With r²SCAN+U, we obtain for Co2F2O3Se in Pnma a G of 42.5 GPa, an E-modulus of 109 GPa, a Poisson coefficient of 0.28, a crystal density of 4.82 g/cm3, a bulk modulus of elasticity of 80.1 GPa and an elastic anisotropy index Aᵁ of 0.25.
With r²SCAN+rVV10, we obtain for C30H30Dy2N2O16 in P-1 a G of 10.1 GPa, an E-modulus of 26.7 GPa, a Poisson coefficient of 0.32, a crystal density of 2.13 g/cm3, a bulk modulus of elasticity of 18.4 GPa and an elastic anisotropy index Aᵁ of 9.4.
Calculations on NaCl-type STm with DFT (r2SCAN) yield a G of 51.3 GPa, an E-modulus of 134 GPa, a Poisson coefficient of 0.30, a crystal density of 8.44 g/cm3, a bulk modulus of elasticity of 112 GPa and an elastic anisotropy index Aᵁ of 3.5.
With DFT (r2SCAN), we obtain for KMnO8Se2 in P-1 a G of 21.8 GPa, an E-modulus of 53.5 GPa, a Poisson coefficient of 0.23, a crystal density of 3.56 g/cm3, a bulk modulus of elasticity of 26.6 GPa and an elastic anisotropy index Aᵁ of 1.2.